Calculated properties

Crystal & Space group & System & Method & Remark & Result \\
\hline
AuBi$_3$CoCu & #164 & -0.8% biaxial strain in the (11-20) plane & r2SCAN & - & calculated energy gap 0.00 eV \\
CoTa & #221 & -3% biaxial strain in the (001) plane & r2SCAN & not the ground state; doubtful & M$_{orb}$ for the most magnetic atomic species 0.089 Bohr magnetons; strain energy 28.20 meV atom⁻¹; mean in-plane stress (negative in compression) -10.51 GPa \\
D022 TaPd3 & I4/mmm & +2.4% uniaxial strain along [100], other dimensions held & r2SCAN & - & calculated energy gap 0.00 eV \\
CuGaClBr3 & P1 & - & r2SCAN & - & calculated minimum vertical band gap 2.177 eV \\